* PdPt3Ge4 (Pm): DFT-PBE average volume per atom 16.8 Å3/atom